Computed values

LAK on r2SCAN geometries gives amorphous In-Ga-Zn oxide (In:Ga:Zn = 3:2:1) (defect-free) (remark: such values missed their lab check; a learned potential made the glass) a highest average absolute ⁶⁷Zn quadrupole coupling constant C_Q of 8 quenched models of 22.1 MHz, a 1σ scatter of the mean quadrupole coupling constant magnitude C_Q of ⁶⁷Zn over 8 quenched samples of 0.6 MHz, a gallium-71 mean absolute C_Q (average of 8 quenched samples) of 16.2 MHz, a gallium-71 mean absolute C_Q (min of 8 quenched samples) of 14.5 MHz, a mean size of the quadrupole coupling C_Q of ⁷¹Ga, highest of 8 quenched samples of 18.0 MHz and a 1σ scatter of the mean absolute C_Q = e²qQ/h of ⁷¹Ga over 8 quenched samples of 1.2 MHz.
LAK on r2SCAN geometries gives the 60 Zn atoms in amorphous oxide of Ga and Zn in the atomic ratio 1:5 (sample 3, generated by quenching, no defect introduced) (remark: such values missed their lab check; a learned potential made the glass) a mean absolute C_Q(⁶⁷Zn) (all sites) of 22.1 MHz, a ⁶⁷Zn QCC C_Q (mean magnitude over the 47 atoms with oxygen coordination number 4) of 22.2 MHz and a ⁶⁷Zn QCC C_Q (mean magnitude over the 11 atoms with oxygen coordination number 5) of 16.6 MHz.
LAK on r2SCAN geometries predicts that the 14 Zn atoms in a-InGaZnO (In:Ga:Zn = 3:1:1) (sample 7, generated by quenching, no defect introduced) (remark: such values missed their lab check; a learned potential made the glass) has a mean absolute C_Q(⁶⁷Zn) (all sites) of 22.8 MHz, a ⁶⁷Zn QCC C_Q (mean magnitude over the 11 atoms with oxygen coordination number 4) of 22.8 MHz and a ⁶⁷Zn QCC C_Q (mean magnitude over the 3 atoms with oxygen coordination number 5) of 23.1 MHz.
LAK on r2SCAN geometries predicts that the 24 Zn atoms in amorphous oxide of In and Zn in the atomic ratio 2:1 (sample 7, generated by quenching, no defect introduced) (remark: such values missed their lab check; a learned potential made the glass) has a mean absolute C_Q(⁶⁷Zn) (all sites) of 20.3 MHz, a ⁶⁷Zn QCC C_Q (mean magnitude over the 15 atoms with oxygen coordination number 4) of 22.3 MHz and a ⁶⁷Zn QCC C_Q (mean magnitude over the 9 atoms with oxygen coordination number 5) of 16.9 MHz.
LAK on r2SCAN geometries predicts that the 60 Zn atoms in amorphous oxide of In and Zn in the atomic ratio 1:5 (sample 3, generated by quenching, no defect introduced) (remark: such values missed their lab check; a learned potential made the glass) has a mean absolute C_Q(⁶⁷Zn) (all sites) of 20.8 MHz, a ⁶⁷Zn QCC C_Q (mean magnitude over the 53 atoms with oxygen coordination number 4) of 20.1 MHz and a ⁶⁷Zn QCC C_Q (mean magnitude over the 6 atoms with oxygen coordination number 5) of 21.1 MHz.
LAK on r2SCAN geometries predicts that the 12 Zn atoms in a-InGaZnO (In:Ga:Zn = 1:4:1) (sample 4, generated by quenching, no defect introduced) (remark: such values missed their lab check; a learned potential made the glass) has a mean absolute C_Q(⁶⁷Zn) (all sites) of 26.6 MHz, a ⁶⁷Zn QCC C_Q (mean magnitude over the 8 atoms with oxygen coordination number 4) of 25.8 MHz and a ⁶⁷Zn QCC C_Q (mean magnitude over the 3 atoms with oxygen coordination number 5) of 21.3 MHz.